Computed values

According to HSE06 on r2SCAN+rVV10 geometries, zinc blende GaN with Yb on 25% of the cation sites (stress-free, one quasi-random Ga36Yb12N48 cell) (remark: not checked against measurements; 4f levels left out) has a valence band offset relative to the wurtzite phase (anion-aligned) of -0.11 eV and a CBM relative to wurtzite CBM (aligned at the anions) of -0.17 eV.
At the HSE06-D3(BJ)//r2SCAN+rVV10 level, the reaction GaCl3(g) → GaCl2* + Cl* (dissociative adsorption; GaCl2 goes to the Ga atom and Cl to the As atom) at a threefold atom at the trench's edge and the dimer atom that it bears (bare Ga and bare As) on clean GaAs(001) β2(2×4) (2.55 nm² cell) (remark: not checked against measurements) shows an adsorption energy of the reactant before it reacts (negative values mean binding) of -1.86 eV and a reaction energy for the lowest-energy site found, from separated reactants to product of -1.48 eV.
At the rev-vdW-DF2 level, an ordered monolayer of the phosphonic acid C12H27O3P (R-PO(OH)2 → RPO3H* + H*, R = dodecyl, H* on a surface anion) on clean (-111) surface of monoclinic ZrO2 (4.51 molecules per nm², 2 per cell) (remark: a proton has passed between the heads, so the equation gives their average form) shows a count of tail torsion angles in the gauche state of 0 per cell, an average number of molecule–surface bonds of 1.5 per molecule and a mean d(O_mol–Zr_surf) of 2.18 Å.
According to B2GP-PLYP-D3(BJ)//ωB97X-D3(BJ), the gas-phase dissociative ionization e⁻ + PGMEA → CH3OCH2C(CH3)OC(O)CH3 + H⁺ + 2 e⁻ (parent molecule: 1-methoxy-2-propyl acetate) (remark: this method's mean absolute error is over its lab check's limit) has a thermochemical threshold at 0 K of 17.69 eV.
At the rev-vdW-DF2 level, the band of the symmetric C-H stretch of CH3 bonded to C (one mode per cell) at the reacting site after the step O-H* + Si(nPr)(OMe)3 → O-Si(nPr)(OMe)2* + MeOH on alpha-cristobalite SiO2 (101) surface carrying 4.9 × 10¹⁴ single silanols/cm² (1.6 nm² cell) (remark: such values missed their lab check in r2SCAN+rVV10; the product may have lower forms) shows a band position (harmonic approximation) of 2929 cm^-1.
According to PBEsol on rescaled r2SCAN geometries, the point defect O_i in platinum dialuminide (PtAl2) [Fm-3m, no. 225] (most stable site, O next to 2 Al and 1 Pt, O taken from O2 gas) (remark: not checked against measurements; a lower, broken-up form of the interstitial isn't counted) has a solution energy without ZPE correction of -1.54 eV and a dissolution energy with r2SCAN zero-point correction of -1.52 eV.
According to HSE06 (partly with r2SCAN force constants) + T-matrix and Boltzmann transport, the point defect Rh_Si in c-elemental silicon (charge +1, no free-carrier scattering, 1e20 defects/cm³) (remark: the same calculation in r2SCAN missed its lab check on dopants that give free carriers; from a small supercell, whose images affect the defect strongly) has a ⟨τph-def⁻¹⟩ at 1 THz (IFC perturbation only) of 0.040 ns⁻¹, a ⟨τph-def⁻¹⟩ at 1.5 THz (IFC perturbation only) of 0.20 ns⁻¹, a ⟨τph-def⁻¹⟩ at 2 THz (IFC perturbation only) of 0.61 ns⁻¹, a ⟨τph-def⁻¹⟩ at 3 THz (IFC perturbation only) of 7.9 ns⁻¹, a ⟨τph-def⁻¹⟩ at 4 THz (IFC perturbation only) of 110 ns⁻¹ and a ⟨τph-def⁻¹⟩ at 6 THz (IFC perturbation only) of 84 ns⁻¹.
According to HSE06 hybrid DFT, the point defect N_O in corundum (aluminium oxide) (in its lowest form at each charge) (remark: not checked against measurements) has a relaxation volume ΔV_rel of the 0 charge state of 2.3 Å^3.
At the rev-vdW-DF2 level, zirconium(IV) chloride (ZrCl4) [P2/c, no. 13] (remark: has imaginary modes) shows a minimum Cl-Cl distance of 3.335 Å and a closest Cl-Zr contact of 2.330 Å.
At the r2SCAN + a Boltzmann size-effect model level, θ-Ga2Cu ((100) top surface, current along [010], single crystal with fully diffuse surfaces) (remark: not checked against measurements; its bulk resistivity comes from a calculation that missed its lab check) shows a ρ(295 K) of a square wire, w = h = 5 nm of 18.0 μΩ-cm, a ρ(295 K) of a square wire, w = h = 10 nm of 12.3 μΩ-cm and a ρ(295 K) of a square wire, w = h = 20 nm of 9.34 μΩ-cm.
According to RPBE//rev-vdW-DF2, the reaction BCl* + H* → HCl* + B* on Ni(111) (remark: not checked against measurements) has a reaction energy with each species adsorbed separately of 2.24 eV.
At the PBEsol on r2SCAN+rVV10 geometries level, a free-standing (110) slab of tetragonal (P42/nmc) HfO2 with 6 cation layers (indexed on a 3.6 × 3.6 × 5.2 Å cell, bare, held to its symmetry) (remark: not checked against measurements; keeps its phase only while its symmetry is held) shows a surface energy σ (mean of both faces) of 1.92 J m-2, an energy with respect to the bulk monoclinic (P21/c) phase of 655.2 meV per cation and an absolute difference in E_vac between the top and bottom surfaces of 0.00 eV.